{"formula": "BaMg7Zn5", "sg": "Imm2", "xc": "r2SCAN", "elastic constant (C11) [GPa]": 97.1, "elastic constant (C12) [GPa]": 22.1, "elastic constant (C13) [GPa]": 20.0, "elastic constant (C22) [GPa]": 99.0, "elastic constant (C23) [GPa]": 16.4, "elastic constant (C33) [GPa]": 106}